We ran RPBE//r2SCAN+rVV10 on the reaction Y-O-H* + SiCl4 → Y-O-SiCl3* + HCl (next cycle's ligand exchange; following O-H* + YCp3 → O-Y(C5H5)2* + CpH and then O-Y(C5H5)2* + H2O → O-Y(C5H5)(OH)* + CpH and then O-Y(C5H5)(OH)* + H2O → O-Y(OH)2* + CpH; the grafted Y is bonded to three O and one OH of the surface) on α-cristobalite SiO2(101) with 4.9 single silanols per nm² (1.63 nm² cell) (remark: not checked against measurements; a surface group had already gained or lost an atom, unlike in the equation; the starting fragment isn't quite the equation's) and found that its adsorption energy before reaction (negative if bound) is 0.05 eV, its reaction energy (from the separated reactants to the separated products) is -0.50 eV, its reaction energy (from the separated reactants to the adsorbed products, before desorption) is -0.71 eV and its desorption energy of the gaseous product is 0.21 eV.